{"compound": "conversion of adsorbed CHCHCCHO and adsorbed oxygen into adsorbed CHCHCCO and adsorbed OH on Ir(100)", "method": "optB88-vdW//rev-vdW-DF2", "remark": "not checked against measurements", "ΔrE for separately adsorbed species [eV]": 0.06}
{"compound": "HCOOH* → HCO* + OH* on Ru(0001) precovered with 11.8 F atoms/nm²", "system": "simulation cell of 1.02 nm² in the surface plane", "method": "r2SCAN+rVV10//rev-vdW-DF2", "remark": "not checked against measurements", "ΔrE for separately adsorbed species [eV]": 1.28}
{"compound": "HfO2 (amorphous)", "system": "reaction Hf-O + H2S → Hf-SH + H-O of one molecule with one Hf-O bond, on average for 3 bonds taken as representative", "method": "rev-vdW-DF2 on r2SCAN+rVV10 geometries", "remark": "the same calculation in r2SCAN+rVV10 missed its lab check on reaction energies; a learned potential made the glass; the search is unsure in glasses with a metal; many such bonds gave no path; at some sites the attacked bond doesn't fully break; at some sites it includes a lasting rearrangement of the glass", "energy change on reaction, starting from the free gas and the gas-free glass (negative when favoured) [eV]": 3.11}
{"compound": "AlI3* + CuI* → AlI4* + Cu* over the Al/Cu-terminated (101) face of theta-CuAl2", "method": "RPBE//rev-vdW-DF2", "remark": "this method puts whole depositions too far uphill", "ΔrE for separately adsorbed species [eV]": 0.71}